Computed values

a collision-limit estimate on CCSD(T)//PBE0-D3(BJ) run on gas-phase reaction [Ag(OtBu)]2 → 2 Ag(OtBu) (remark: not checked against measurements) finished: common logarithm of an upper bound on the high-pressure-limit rate constant in s⁻¹ at 200 °C = -1.6, common logarithm of an upper bound on the high-pressure-limit rate constant in s⁻¹ at 300 °C = 2.1, common logarithm of an upper bound on the high-pressure-limit rate constant in s⁻¹ at 400 °C = 4.7
r2SCAN+rVV10 run on amorphous SiO2 with 4.1 OH per nm², reaction O-[C3H9Si]* + RuCp2 → O-Ru(C5H5)* + [C3H9Si]C5H5 (RuCp2 = bis(cyclopentadienyl)ruthenium) at a full inhibitor layer of (dimethylamino)trimethylsilane (bound by SiMe3(NMe2) + H* → SiC3H9* + C2H7N; 2.8 per nm²), 1.45 nm² cell (remark: one patch of a glass that a learned potential made; the slab has a lower form) finished: Bader charge on the reacting O atom in the transition state = -1.60 e, Bader charge on the reacting Si atom in the transition state = 2.84 e, Bader charge on the reacting Ru atom in the transition state = 0.78 e, Bader charge on the reacting C atom in the transition state = -0.25 e
r2SCAN + T-matrix and Boltzmann transport run on 3C-silicon carbide, Gd_Si defect, N_defect = 1e20 cm^-3, charge state -1, free-carrier scattering omitted (remark: this method missed its lab check on dopants that give free carriers; the defect's scattering is probably a little low) finished: phonon thermal conductivity at 200 K = 204 W m-1 K-1, phonon thermal conductivity at 400 K = 144 W m-1 K-1, phonon thermal conductivity at 600 K = 109 W m-1 K-1
rev-vdW-DF2 run on Ru(0001) with adsorbed PO finished: Bader charge on the adsorbate (net) = -0.19 e, work function shift on adsorption at 1 adsorbate per 1.02 nm² = 0.73 eV, highest adsorbate normal-mode frequency (harmonic approximation) = 1184 cm^-1
r2SCAN with semicore states run on amorphous Ga-Zn-O with Ga:Zn = 5:1, Ga atom (bonded to 4 O at 1.83 to 1.89 Å), defect-free, melt-quenched sample 2 (remark: such values missed their lab check; a learned potential made the glass) finished: C_Q(⁷¹Ga) = 13.4 MHz
r2SCAN meta-GGA run on amorphous Ga-Zn-O with Ga:Zn = 1:1, O atom (bonded to 2 Ga and 1 Zn; 3.27 Å from the defect) at an O vacancy (charge 0; the missing O was bonded to 2 Ga and 2 Zn; nearest metals Zn at 1.7 Å, Ga at 1.8 Å, Ga at 1.8 Å, Zn at 2.6 Å and Zn at 3.1 Å) (remark: such values missed their lab check; a learned potential made the glass; the sign means little, as η is near 1) finished: oxygen-17 quadrupolar coupling C_Q = -4.59 MHz, EFG asymmetry parameter η = 0.91
rev-vdW-DF2 run on CH3CH(CH3)CH3 adsorbed on Al/Rh-terminated RhAl(110) (remark: this method missed its lab check) finished: adsorbate binding energy (negative = attractive) = -0.49 eV, formation energy ΔE_f with respect to gaseous CH4 and H2 = 1.40 eV
a mean-field microkinetic model on r2SCAN+rVV10//rev-vdW-DF2 (worse than guessing on published processes) run on plasma-free, thermal ALD of MnP-type RhSi on its own Si-terminated (011) face (indexed with b < a < c), dosing [RhCl(CO)2]2 before SiH4, doses: 10 Pa for 2 s then 100 Pa for 10 s, with 5 s purges (remark: this model missed its lab check; growth from the precursor alone may be false; the model has no sink for the precursor's carbon, so any that stays limits growth; no sign that the precursor is stable; some by-products' volatility is assumed; saturation is unsure, as dense layers rebuild the surface; a dose's limit may be the assumed depth at some temperatures) finished: T_max of the ALD window (temperature scan from 50 to 400 °C) = 400 °C
ωB97M-V/C-PCM//B3LYP-D4 run on the aqueous oxidation of the Ga-As bond of Ga(OH)2(H2O)-AsH2 (a cluster model of GaAs) by H2O2, 1 further explicit water, etchant at 1 mol/L, multistep oxidation (remark: this method missed its lab check; probably too high, as this functional overestimates saddles with a long O-O bond; includes the metal's uptake of water; the metal may hold too few waters) finished: Gibbs energy of the first transition state relative to the separated reactants (As-O forms, O-O breaks and 2 H transfers, 25 °C) = 113.6 kJ/mol
RPBE-D3//r2SCAN+rVV10 run on B2H6/a-Al2O3 with 7.2 surface OH groups per nm², coverage 0.90 per nm², reacted: 1 of its B on 1 O, rearranged, and in the adsorbate 1 B-H bond opened (remark: not checked against measurements; one small patch, and a learned potential made the glass; the surface is metastable, as it has a lower form; other products may be lower) finished: energy of reactive adsorption from the gas phase, negative for exothermic adsorption = -0.88 eV
r2SCAN+rVV10 run on adsorbate-free Rh (111) facet, surface Rh atom (bonded to 9 Rh, and to C of the adsorbate; level with the adsorbate-free surface's top heavy atom; one of 3 alike) beside reacted ZnMe2 (split into CH3Zn (on Rh) and CH3 (on Rh)), θ = 1.01 nm⁻² (remark: other products may be lower) finished: length of the shortest rhodium–rhodium bond = 2.65 angstrom, longest Rh–Rh bond length = 2.72 angstrom, r(Rh_surf–C_ads) = 2.25 angstrom
LAK on r2SCAN geometries run on amorphous InGaZnO4 cooled from the melt at 3 K/ps, Ga atom (bonded to 4 O at 1.84 to 1.87 Å), defect-free, melt-quenched sample 3 (remark: such values missed their lab check; a learned potential made the glass; the sign means little, as η is near 1) finished: C_Q(⁷¹Ga) = -14.4 MHz
DFT (PBEsol) run on polar o-ZrO2 with 25% of the cations replaced by Sn, stress-free, one Zr24Sn8O64 SQS, monodomain, 1 = long axis, 3 = polarization direction with fluorite as the nonpolar reference (remark: not checked against measurements) finished: elastic stiffness constant C44 = 76 GPa, elastic stiffness constant C55 = 49 GPa, elastic stiffness constant C66 = 100 GPa
r2SCAN meta-GGA run on wurtzite AlN with B on 8.33% of the cation sites, (0001) film at -3% biaxial strain, one quasi-random Al44B4N48 cell (remark: not checked against measurements) finished: open-circuit longitudinal sound velocity along the c axis = 11.72 km/s
r2SCAN+rVV10 run on free-standing (011) slab of polar orthorhombic (Pca21) HfO2 with 8 cation layers, polar along c, peroxide formed by adding 3 O to each face of the 37 Å² cell (remark: not checked against measurements) finished: ECN of cation layer 7 from the P+ surface = 6.7, ECN of cation layer 8 from the P+ surface = 7.2
rev-vdW-DF2 run on cyclo-C(CCH)CCCHCH adsorption structure on Ir(211) finished: Bader charge on the adsorbate (net) = -0.78 e, work function shift on adsorption at 1 adsorbate per 1.09 nm² = -0.69 eV, highest adsorbate normal-mode frequency (harmonic approximation) = 3123 cm^-1